Task: estimate the r2SCAN+rVV10 result for a single W atom adsorbed on the Cu(100) surface at 1/4 ML Cl coverage (remark: the adatom is metastable, as it's lower once it enters or rearranges the surface; functionals disagree on its spin; the added element's arrangement is assumed).
Answer: shortest distance to an Cl atom at the most stable adsorption site 2.40 Å, adsorption height at the most stable site, measured from the clean surface's topmost atom 0.32 Å, net Bader charge at the lowest-energy adsorption site 1.36 e and magnitude of the Hirshfeld atomic spin population N↑ − N↓ of the adatom at the minimum-energy site 1.82 μB